Computed values

r2SCAN+rVV10 predicts that ZrO2 with the monoclinic P21/c structure and dual cation substitution by Ba (6.25%) and W (6.25%) (relaxed lattice parameters and positions (zero stress), one Zr28Ba2W2O64 SQS, no configurational averaging) has an average transverse effective charge Z*T of Ba of 2.93 e, an average transverse effective charge Z*T of Zr of 5.36 e, an average transverse effective charge Z*T of W of 6.96 e and an average transverse effective charge Z*T of O of -2.65 e.